formula  space group  functional  result
Sb2SeS2  R-3m  r2SCAN+rVV10  bandgap pressure coefficient α_P -139 meV/GPa; calculated volume deformation potential of the band gap a_V 4.39 eV; calculated V(∂E_g^dir/∂V) 4.39 eV; bulk modulus −V(∂P/∂V) 31.6 GPa
Zn2In3Ga7  P2/m  DFT-r2SCAN  spectral width of the indefinite-permittivity range 0.00 eV; absorptive part ε_2 of the interband dielectric function averaged from 800 to 2500 nm 90
Ga4Ba3Ge4  C2/m  DFT-r2SCAN  N(E_F) 0.26 per eV per atom
SnPd2Ca5  I4/mcm  DFT-r2SCAN  4d orbital population per Pd atom (occupied states) 9.7; band center ε_4d − E_F of occupied Pd states -3.02 eV; 5s orbital population per Sn atom (occupied states) 1.8; band center ε_5s − E_F of occupied Sn states -7.23 eV; 5p orbital population per Sn atom (occupied states) 4.3; band center ε_5p − E_F of occupied Sn states -1.71 eV